First-principles data

At the DFT (LDA) level, zinc-blende CdS (F-43m) (+2% uniaxial strain along [110]) shows a CBM effective mass of 0.10 m_e. As measured, unstrained CdS (wurtzite, zincblende) has an electron mass of 0.21 m_e (300 K).

According to r²SCAN+D3(BJ), C₁₄H₁₂N₂S₄ (P1̄, No. 2) (at 2 GPa) (remark: doubtful) has a CBM effective mass of 2.17 m_e.

At the r²SCAN+rVV10 level, PbSnS2 (Amm2) shows a CBM effective mass of 0.22 m_e.

According to DFT-r2SCAN, BaNa₄As₂ (R3̄m, No. 166) (under biaxial strain of +3% in the (101̄0) plane) has a CBM effective mass of 0.13 m_e.

According to OFR2, RhAgCs₂Cl₆ (Fm3̄m, No. 225) has a CBM effective mass of 0.44 m_e.

According to DFT-HSE06, RhSrNaF₆ (P312, No. 149) (remark: doubtful) has a CBM effective mass of 4.13 m_e.

At the DFT-r2SCAN level, CuAgBaSe₂ (Cmme, No. 67) (remark: doubtful) shows a CBM effective mass of 0.48 m_e.

According to DFT-PBEsol, cubic TiBaO₃ has a CBM effective mass of 0.57 m_e. In the lab, TiBaO3 (P4mm) shows an electron mass of 6.5 m_e.

According to DFT-PBEsol, Cd₂As₃I (C2/c, No. 15) (under biaxial strain of +2% in the (010) plane) has a CBM effective mass of 0.25 m_e.

At the mTASK level, Zn3STe2 (C222) shows a CBM effective mass of 0.13 m_e.

At the DFT-PBEsol level, CaN₆ (P2₁/m, No. 11) shows a CBM effective mass of 1.42 m_e.

According to MS2, Pb3SnTe4 (C2/m) (+0.5% biaxial strain in the (001) plane) (remark: doubtful) has a CBM effective mass of 0.13 m_e.

According to DFT-HSE06, FrTlMnF5 (Pmmm) (remark: doubtful) has a CBM effective mass of 8.61 m_e.

According to rVV10, SnSe (P2₁/m, No. 11) (-2% uniaxial strain parallel to [100]) (remark: doubtful) has a CBM effective mass of 0.21 m_e.

At the DFT-PBEsol level, BiGa2FeO6 (R3) (remark: not the ground state; doubtful) shows a CBM effective mass of 3.02 m_e.

At the SCAN level, CdPb₂SeO₆ (Fm3̄m, No. 225) shows a CBM effective mass of 0.33 m_e.

According to WC, ZrO2 (P42/nmc) (+0.75% shear strain between [001] and [110]) has a CBM effective mass of 0.76 m_e.

According to GLLB-SC, PbSb2O6 (P-31m) (at 7.5 GPa) has a CBM effective mass of 0.48 m_e.

According to AK13, AlCu₂BO₄ (I4̄, No. 82) has a CBM effective mass of 0.47 m_e.

At the DFT-PBEsol level, Ta₂SrSb₂O₁₁ (Cm, No. 8) shows a CBM effective mass of 0.49 m_e.

According to DFT-r2SCAN, Ga₂AgLiSe₄ (I4̄, No. 82) has a CBM effective mass of 0.18 m_e.

At the mTASK level, CaBAsO5 (P3121) (on the lattice of CaBPO5) shows a CBM effective mass of 0.72 m_e.

At the r²SCAN+rVV10 level, C₂₈H₂₂O₂S₄ (P2₁/c, No. 14) (at 1 GPa) shows a CBM effective mass of 2.18 m_e.

According to mTASK, CrCsTeO₆ (P312, No. 149) (at 5 GPa) has a CBM effective mass of 3.02 m_e.